DFT results

We ran HISS on CoPd4Al5(110) surface in P4/mmm, #123 (8.5 Å thick layer) and found that its calculated bandgap is 0.00 eV.
When AgAlSeSO8 in Cm is calculated with CAM-B3LYP, the calculated bandgap is 7.69 eV.
When B4AlP3As2 in Imm2 is calculated with DFT-HSE06, the calculated bandgap is 1.31 eV.
When MgTi4InN2 in P-6m2 is calculated with HISS, the calculated bandgap is 0.00 eV.